Computed values

DFT-LDA run on Hf₂TaS₂Se₄ in P3m1, no. 156 (remark: doubtful: it includes the strain energy of another functional's geometry) finished: formation energy = -1.2 eV per atom